{"compound": "amorphous Al2SiO5", "system": "reaction Al-O + HCl → Al-Cl + H-O of one molecule with one Al-O bond, at one 1.81 Å bond picked as typical, with the attacked Al bonded to 4 O, and the leaving O to 1 Si and 2 Al at angles of 112° and 122° to the bond, at the transition state", "method": "r2SCAN+rVV10", "remark": "a learned potential made the glass; other bonds change too", "QTAIM charge of the attacked Al center [e]": 2.50, "QTAIM charge of the leaving O atom [e]": -1.58, "Bader charge of the molecule-derived Cl [e]": -0.54, "QTAIM charge of the transferred H atom [e]": 0.44}
{"compound": "glassy LaAlO3", "system": "reaction Al-O + HCl → Al-Cl + H-O of one molecule with one Al-O bond, a single Al–O bond of 1.74 Å picked for a low-lying TS, where the attacked Al has 4 O neighbours and the leaving O has 2 Al and 1 La, inclined at 114° and 139° to the bond, in the reacted structure", "method": "r2SCAN+rVV10", "remark": "a learned potential made the glass; other bonds change too; the molecule falls apart with no barrier; the attacked bond doesn't fully break", "QTAIM charge of the attacked Al center [e]": 2.48, "QTAIM charge of the leaving O atom [e]": -1.53, "Bader charge of the molecule-derived Cl [e]": -0.78, "QTAIM charge of the transferred H atom [e]": 0.64}